Compound	Method	Remark	Heat of reaction, ΔH, at 298 K [kJ mol⁻¹]
gas-phase reaction CH2C(OH)CHCO → CH2CCCO + H2O	CCSD(T)//PBE0-D3(BJ)	not checked against measurements	138.9